Calculated properties

With r²SCAN+rVV10, we obtain for MnLiSb in P4/nmm, #129 a maximum site-projected spin moment of 4.323 μ_B.